First-principles data

We ran rev-vdW-DF2 on OH-covered Si-terminated CoSi2(111) (1.12 nm² of surface per periodic cell) (remark: not checked against measurements) and found that its E_form per adsorbate (mean, 0.9 nm⁻², reference states H2O(g), H2(g)) is -0.70 eV.

When an adsorbed acac layer on Ni/Si-terminated NiSi(111) (1.16 nm² cell, acac: acetylacetonate) is calculated with r2SCAN+rVV10//rev-vdW-DF2 (remark: not checked against measurements; the surface itself rearranges; a forced packing, past saturation), the adsorbate formation energy, averaged over all adsorbates at 5.2/nm², with respect to CH4(g), H2O(g) and H2(g) is 5.76 eV.